Computed values

- rhombohedral IGZO (space group R3m), +1% equibiaxial strain in (0001): PBEsol m_e* 0.19 mₑ [measured: unstrained InGaZnO4 (amorphous): electron mass = 0.34 m_e]
- tetragonal SnSi3O8 (space group P-4m2): PBEsol m_e* 0.75 mₑ
- orthorhombic Si3N2O3 (space group Cmc21), same cell size and shape as Ge3N2O3: LDA m_e* 0.60 mₑ
- PdPtS4, 2D slab: PBE m_e* 0.41 mₑ
- trigonal titanium dioxide (space group P3221), +1.2% equibiaxial strain in (11-20): r²SCAN m_e* 1.20 mₑ [measured: unstrained TiO2 (anatase, I41/amd): electron mass = 1 m_e (smallest effective mass, slightly oxygen-deficient)]
- Sc3AlN4 (space group C2/m): LDA (remark: doubtful: the gap is so narrow that the bands may be inverted) m_e* 0.27 mₑ
- trigonal Al3Y2BN6 (space group P3m1), same cell size and shape as Sc2Al3BN6: r²SCAN m_e* 0.31 mₑ
- KLaHfPbO6 (space group F-43m): WC (remark: doubtful) m_e* 0.39 mₑ
- SrCaHf2O6 (space group P4/mmm): PBE+U m_e* 0.50 mₑ
- orthorhombic GaIn4As5 (space group Imm2), same cell size and shape as In4GaP5: PBEsol (remark: doubtful: the gap is so narrow that the bands may be inverted) m_e* 0.02 mₑ
- Cs2Cu2TiSe4 (space group P42/mcm), at 2 GPa: r²SCAN m_e* 0.75 mₑ
- rhombohedral Al2BaB2O7 (space group R32), (0001)-plane biaxial strain: +3%, cell clamped out of plane: revPBE+D3 m_e* 0.55 mₑ
- Pb3ZrTi2O9 (space group P4mm), +1% biaxial strain in the (001) plane: PBEsol m_e* 0.81 mₑ
- trigonal ZnMgPI (space group P3m1), under an applied pressure of 4 GPa: r²SCAN m_e* 0.22 mₑ
- rhombohedral Bi2Sb2Se3Te3 (space group R3m), -1% equibiaxial strain in (0001): PBE+D4 (remark: doubtful: the gap is so narrow that the bands may be inverted) m_e* 0.16 mₑ
- monoclinic Ti2Cd2P3Cl3 (space group C2/m): PBE+D3(BJ) m_e* 0.97 mₑ
- triclinic Sn2Ge2SeS2Te (space group P1): PBE m_e* 0.42 mₑ
- alpha-beryllium chloride (space group Ibam), +1.2% equibiaxial strain in (001): r²SCAN+D3(BJ) m_e* 0.64 mₑ
- trigonal HgZnSSe (space group P3m1): GLLB-SC m_e* 0.08 mₑ
- orthorhombic AlGa4P5 (space group Imm2): GLLB-SC m_e* 0.34 mₑ
- Na5LiS6 (space group Amm2): PBE m_e* 0.37 mₑ
- InGaS2, sheet: rSCAN m_e* 0.23 mₑ
- monoclinic Ge2ZnO3 (space group C2/m): LAK m_e* 0.89 mₑ
- rhombohedral Al3Y2N5 (space group R-3m): PBEsol m_e* 0.34 mₑ
- cubic GeHfO4 (space group F-43m): r²SCAN m_e* 0.72 mₑ
- trigonal Pb3SSeTe (space group P3m1): WC (remark: doubtful: the gap is so narrow that the bands may be inverted) m_e* 0.11 mₑ
- monoclinic SnSSe (space group Cc), -1.6% uniaxial deformation along [010]: GLLB-SC m_e* 0.34 mₑ
- tetragonal TiSnSe4 (space group I-4): PBE m_e* 0.65 mₑ
- trigonal Si3Ge2Sn (space group P3m1): GLLB-SC (remark: doubtful) m_e* 0.15 mₑ
- orthorhombic HfLaNO2 (space group Pmma), same cell size and shape as LaTiNO2: r²SCAN m_e* 0.51 mₑ
- orthorhombic Al4SbAs3 (space group Pmm2): PBE+D3(BJ) m_e* 0.20 mₑ
- trigonal ZnCdTe2 (space group P3m1): PBEsol m_e* 0.07 mₑ